Computed values

Task: estimate the LAK ΔSCF on r2SCAN geometries result for a Ga atom (neighbours O at 1.83, 1.85, 1.85 and 1.92 Å; nearest metal Zn at 3.05 Å; 3.78 Å from the defect) at an O vacancy (charge +2; the missing O was bonded to 2 In, 1 Ga and 1 Zn; nearest metals Ga at 2.1 Å, In at 2.4 Å, Zn at 2.6 Å, In at 2.8 Å and Zn at 3.2 Å) in amorphous InGaZnO4 (a-InGaZnO4) (remark: not checked against measurements; a learned potential made the glass; includes a lasting rearrangement of the glass; without the cell's charged background, about 0.2 eV higher per unit of positive charge).
Answer: Ga 2p chemical shift in binding energy, referenced to the average of all Ga sites in the defect-free film 0.28 eV